Calculated properties

crystal, space group, theory, remark, electron effective mass [m_0]
cubic TiAuIn, F-43m, DFT-PBEsol, -, 0.54
trigonal CdAl2SnO6, P-3m1, HSE06+D3(BJ), -, 0.43
cubic NbIrSn, F-43m, mBJ, -, 0.24
trigonal SrHfNb2O8, P-3m1, TM, -, 0.98
rhombohedral SnPb4Se4Te, R3m, hybrid DFT (HSE06), doubtful, 0.13
orthorhombic KTlSe3, Cmc2_1, hybrid DFT (HSE06), -, 0.30
ZnTlAlS4, I-4, DFT-PBEsol, -, 0.21
rhombohedral PbGe3O8, R-3, hybrid DFT (HSE06), -, 0.19
MgZnSiO4, Cmc21, DFT (r2SCAN), -, 0.35
monoclinic BaSrLaNbO6, Cm, DFT (r2SCAN), doubtful, 1.09
triclinic MgZn4Te3Se2, P1, DFT (LDA), -, 0.09
rhombohedral RbGaC2O6, R-3, r2SCAN+D3(BJ), -, 1.06
cubic Cs2KRhH6, Fm-3m, DFT (r2SCAN), -, 0.80
rhombohedral Pb4CdS4Se, R3m, DFT (r2SCAN), doubtful, 0.19
hexagonal CaZnOTe, P6_3mc, TM, -, 0.27
orthorhombic Na2InGaH4, Amm2, DFT (LDA), doubtful, 0.27
trigonal AgScMnCl6, P312, r2SCAN+rVV10, doubtful, 1.68
trigonal Pb3ZnS3Se, P3m1, mTASK, -, 0.69
tetragonal NaHg2GaS4, I-42m, DFT-PBEsol, -, 0.12
monoclinic Sn3As2P, C2/m, r2SCAN+rVV10, -, 0.09
trigonal Al6As5N, P31m, DFT-PBEsol, -, 0.13
tetragonal CuScCl4, I-4, vdW-DF-cx, -, 2.54
GaAl4P5, I-4m2, DFT-PBEsol, doubtful, 0.33
orthorhombic SrCaZnBi2, Cmc2_1, DFT (r2SCAN), -, 0.07